At the hybrid DFT (HSE06) level, O vacancy close to the Ge(001)/SiO₂ interface (0.5 Å into the amorphous SiO2 from interface 1, total charge 0, reaction: Si-Ge + H2O → Si-OH + H-Ge) (remark: one path at one site in one model; may include a change elsewhere in the stack; not checked against measurements) shows a relative energy of the initial state (zero: separated neutral site and H₂O gas molecule) of -0.19 eV and an EFS relative to neutral site + H₂O(g) of -0.48 eV.
According to HISS, O vacancy close to the Ge(001)/GeO₂ interface (5.1 Å into the amorphous GeO2 from interface 2, total charge 0, reaction: Ge-Ge + H2O → Ge-OH + H-Ge) (remark: one path at one site in one model; may include a change elsewhere in the stack; not checked against measurements) has a relative energy of the initial state (zero: separated neutral site and H₂O gas molecule) of -0.37 eV, an apparent reaction barrier measured from the isolated neutral site and gaseous H₂O of 0.35 eV and an EFS relative to neutral site + H₂O(g) of -1.34 eV.